DFT results

r²SCAN+rVV10 gives a Zn interstitial (Zn$_{i}$) in orthorhombic Sb$_{2}$S$_{3}$ a distance from the Zn atom to its nearest neighbour, S (charge +2) of 2.30 Å and a distance from the Zn atom to its nearest neighbour, S (charge 0) of 2.27 Å.